We ran r2SCAN on MgZn2O3 (P3m1) (+1% biaxial strain parallel to (0001)) and found that its out-of-plane strain ε⊥ for the (0001) orientation is -0.799 %.
When Al3P2As (P3m1) (+0.75% biaxial strain parallel to (0001)) is calculated with r2SCAN, the out-of-plane strain ε⊥ for the (0001) orientation is -0.371 %.
When InAlPAs (R3m) (+1% biaxial strain parallel to (0001)) is calculated with r2SCAN, the out-of-plane strain ε⊥ for the (0001) orientation is -0.518 %.
When BaSr2ZrAl2O9 (P-3m1) (-1% biaxial strain parallel to (0001)) is calculated with r2SCAN, the out-of-plane strain ε⊥ for the (0001) orientation is 0.736 %.
When GeSi2 (P-3m1) (-1.5% biaxial strain in the (0001) plane) is calculated with r2SCAN, the out-of-plane strain ε⊥ for the (0001) orientation is 0.578 %.
We ran r2SCAN on NbAgCo3Ni (R3m) (+0.75% biaxial strain in the (0001) plane) and found that its out-of-plane strain ε⊥ for the (0001) orientation is -0.511 %.
We ran HSE06 on BaBi2Al2O7 (R32) (-0.75% biaxial strain in the (0001) plane) and found that its out-of-plane strain ε⊥ for the (0001) orientation is 0.479 %.
When greenockite (CdS) (+4.5% biaxial strain parallel to (0001)) is calculated with r2SCAN, the out-of-plane strain ε⊥ for the (0001) orientation is -4.528 %.